formula & symmetry & theory & remark & highest zone-center phonon [cm⁻¹] \\
\hline
V₂GaC & R3m, rhombohedral & PBEsol & without LO-TO splitting & 718 \\
HfTi₃C₂N₂ & P4mm, tetragonal & PBEsol & without LO-TO splitting & 674 \\
Mg2Cd2S3Te & R3m & MACE-MPA-0 (machine-learned potential) & without LO-TO splitting & 332 \\
Nb₄Ir₅Zn & P4/mmm, tetragonal & PBEsol & without LO-TO splitting & 233 \\
Sc₃Pt₂Al & Immm, orthorhombic & PET-OMat-S (machine-learned potential) & without LO-TO splitting & 350 \\
V₉W & P2₁/m, monoclinic & PBEsol & without LO-TO splitting & 281 \\
Rb3K2AgSb2 & R-3m & PBEsol & without LO-TO splitting & 185 \\
Ca₆PdBi₂ & P-62m, hexagonal & PBEsol & without LO-TO splitting & 221 \\
BaZn₂Al & R3m, rhombohedral & MACE-MPA-0 (machine-learned potential) & without LO-TO splitting & 226 \\
AlAsO4 & P21 & SevenNet-l3i5 (machine-learned potential) & without LO-TO splitting & 1046 \\
Ir2CoZn & I-4m2 & PBEsol & without LO-TO splitting & 245 \\
Fe4Al3 & I4/mmm & MEAM (force field) & without LO-TO splitting & 358 \\